First-principles data

Compound; System; Functional; Maximum bond angle θ(F-Al-N) [degrees]
gaseous AlF3(NCMe)⁺; doublet, cation of: (acetonitrile)trifluoroaluminium; ωB97X-D3(BJ); 112